Calculated properties

NbP2Se6 (P1) by r²SCAN+rVV10 -> C44 9.4 GPa, C55 8.7 GPa, C66 21.1 GPa, C14 0.3 GPa, C15 2.9 GPa, C16 0.2 GPa
ScZr2 (Cmcm) by r2SCAN -> C44 37.4 GPa, C55 40.8 GPa, C66 49.1 GPa
C6H6AgLiN4 (P21/c, no. 14) by r²SCAN+rVV10 -> C44 3.1 GPa, C55 6.5 GPa, C66 6.1 GPa, C15 3.8 GPa, C25 4.0 GPa, C35 -2.1 GPa
TiMnCo4 (F-43m, no. 216) by r2SCAN -> C11 212 GPa, C12 154 GPa, C44 82.0 GPa
C10H22N4O10 (C2, no. 5) by r²SCAN+rVV10 -> C46 -0.7 GPa
Mg8Ag2In (Imm2, no. 44) by r2SCAN -> C44 17.6 GPa, C55 27.6 GPa, C66 23.8 GPa
BaGe (Cmcm, no. 63) by r2SCAN -> C11 69.7 GPa, C12 25.3 GPa, C13 17.9 GPa, C22 51.0 GPa, C23 14.2 GPa, C33 60.4 GPa
NiZrSe2 (P2/m) by r2SCAN -> C44 50.6 GPa, C55 29.8 GPa, C66 42.5 GPa, C15 3.2 GPa, C25 13.2 GPa, C35 -11.4 GPa
MgIrCuZn (Pmmm, no. 47) by r2SCAN -> C44 93.9 GPa, C55 87.2 GPa, C66 107 GPa
Mg4Pt2InGe (P-6m2, no. 187) by r2SCAN -> C11 181 GPa, C12 106 GPa, C13 30.2 GPa, C33 162 GPa, C44 42.3 GPa
Y2NiSn6 (Cmmm, no. 65) by r2SCAN -> C44 40.0 GPa, C55 59.8 GPa, C66 44.6 GPa
La2MnFeSi4 (Amm2, no. 38) by r2SCAN -> C11 157 GPa, C12 48.4 GPa, C13 65.8 GPa, C22 168 GPa, C23 51.9 GPa, C33 146 GPa
ZrRh3Ge2 (P63/mmc, no. 194) by r2SCAN -> C11 327 GPa, C12 178 GPa, C13 132 GPa, C33 291 GPa, C44 70.4 GPa
Ni6O7 (P-1) by r²SCAN+U -> C24 9.4 GPa, C25 -15.1 GPa, C26 -1.9 GPa, C34 -4.8 GPa, C35 5.3 GPa, C36 0.1 GPa
Zr2TiIr3 (Immm, no. 71) by r2SCAN -> C44 106 GPa, C55 53.7 GPa, C66 108 GPa
C4H10Cu2I2N2 (C2/c, no. 15) by r²SCAN+rVV10 -> C44 9.3 GPa, C55 11.0 GPa, C66 13.5 GPa, C15 -3.9 GPa, C25 -7.6 GPa, C35 -5.3 GPa